DFT results

a-InGaZnO₄ (cooling rate 270 K/ps), Zn atom (bonded to 4 O at 1.89 to 2.11 Å), defect-free, quenched sample 7 | r2SCAN meta-GGA (remark: such values missed their lab check; a learned potential made the glass; the sign means little, as η is near 1) | quadrupole coupling C_Q of ⁶⁷Zn -26.1 MHz | field-gradient asymmetry η 0.97